First-principles data

Calculations on the reaction Sn-O + NH3 → Sn-NH2 + H-O of one molecule with one Sn-O bond in SnO2 (amorphous) (reaction product for a single bond of length 2.05 Å selected for low TS energy, target Sn bound to 5 O, departing O bound to 3 Sn at 106° and 126° from the bond) with r²SCAN+rVV10 (remark: a learned potential made the glass; other bonds change too; the attacked bond doesn't fully break) yield a QTAIM charge of the attacked Sn center of 2.49 e, a q_Bader(leaving O) of -1.28 e, a QTAIM charge of the molecule's N atom of -1.39 e and a Bader charge q(H) of the transferred atom of 0.64 e.